Computed values

When ScZr3C2 (P-3m1) is calculated with DFT-r2SCAN, the bulk elastic modulus is 121 GPa.
When HgSn12Se24 (R-3) is calculated with r2SCAN+rVV10, the bulk elastic modulus is 30 GPa.
We ran r2SCAN+rVV10 on MoHg7As6P6O (P1) and found that its bulk elastic modulus is 29 GPa.
When Co3PdTe4 (P-42m) is calculated with r2SCAN+rVV10, the bulk elastic modulus is 35 GPa.